Within DFT-LDA, Li2InGaTe4 [I-4] (at 8 GPa) is found to have a mean atomic volume of 24.9 Å^3/atom.